Simulation summary

| crystal | space group | case | observed | theory | electron affinity (EA) [eV] |
|---|---|---|---|---|---|
| CdS (cadmium monosulfide) | R3m | (01-12) facet, terminated by half a plane of Cd over S, from the bulk band edges | CdS (P63mc): electron affinity = 4.5 eV | HSE06 | 4.7 |
| spinel ZnGa2O4 | Fd-3m | (110) surface, ending in half a plane of O over half a plane of Ga, half a plane of O and ZnGaO2, from the bulk band edges | - | r²SCAN | 4.5 |